First-principles data

According to HSE06 on r2SCAN geometries, an O atom (bonded to 1 Ga and 2 Zn; 3.81 Å from the defect) at interstitial H (charge -1; as a hydroxyl; nearest metals Zn at 2.4 Å, Ga at 2.4 Å, Zn at 2.4 Å, Zn at 2.6 Å and Ga at 3.2 Å) in amorphous Ga-Zn-O with Ga:Zn = 1:1 (remark: such values missed their lab check; a learned potential made the glass; metals trap two of the electrons; includes a lasting rearrangement of the glass; the sign means little, as η is near 1) has a NQCC C_Q for ¹⁷O of 5.28 MHz.
At the r2SCAN molecular dynamics level, one impact of a neutral 50 eV Ar atom on (2×1)-O phase on Mo(110), with half a monolayer of O in threefold hollow sites (incidence 0° from the normal, target 0.1 Å from the outermost atom, O, straight path 0.10 Å from O elevated 1.1 Å above the top and 1.65 Å from Mo at the top, T_slab = 0 K, depth counted down from the host's highest atom, negative above) (remark: one trajectory, not a mean) shows a shortest projectile–atom distance in the 0.8 fs snapshot of 3.32 Å, a shortest projectile–atom distance in the 5 fs snapshot of 2.67 Å, a shortest projectile–atom distance in the 9.2 fs snapshot of 2.04 Å, a shortest projectile–atom distance in the 13.6 fs snapshot of 1.47 Å, a shortest projectile–atom distance in the 17.7 fs snapshot of 1.21 Å and a shortest projectile–atom distance in the 20 fs snapshot of 1.27 Å.
According to PBEsol on r2SCAN geometries, Li diffusion via vacancies in Ta2C (P-3m1) (substituting for Ta, as a complex with a vacant Ta site) (remark: not checked against measurements) has an impurity–vacancy binding energy (positive if attractive) of 1.07 eV.
At the rev-vdW-DF2 level, Ni(CH2CHCH2)2 adsorbed on Si-terminated NiSi2(111) precovered with 7.8 Cl per nm² (surface cell area 1.15 nm²) (remark: this method missed its lab check on clean surfaces; it may split as it lands) shows a binding energy to the surface (negative if bound) of -0.59 eV.